Crystal & System & Functional & Remark & Result \\
\hline
gas-phase oxidative addition of N$_{2}$H$_{4}$ to CuI to form Cu(NH$_{2}$)$_{2}$I & - & ωB97X-D3(BJ) & spin-contaminated & relative entropy of the transition state with respect to the separated reactants at 298 K and 1 bar, singlet pathway -149.5 J/(mol K); zero-point term in the enthalpy of activation for the singlet pathway, referenced to separated reactants -6.5 kJ mol⁻¹ \\
the reaction Mo(CH2CHCH2)Cp(CO)2* → MoCp(CO)2* + CH2CHCH2* on Mo(110) precovered with 11.4 O per nm² & 1.75 nm² cell & harmonic transition-state theory on RPBE//rev-vdW-DF2 & the layer has a lower arrangement that the search missed; the layer rearranges into a higher form than its reference, and a lower one may exist; may be too fast, as any rise to the separated fragments isn't counted & log10 of the reactive sticking probability at 300 °C, assuming no blocking by the layer -29.4 \\